{"compound": "Si (silicon)", "system": "B_i center, charge state +1, C_3v symmetry", "method": "HSE06 at r²SCAN's lattice", "bond length B-Si (the shortest at the defect, 64-site cell, one k-point) [Å]": 2.003}